DFT results

VTcB in Cmcm
functional: DFT (r2SCAN)
ΔH$_{f}$: -0.6 eV atom⁻¹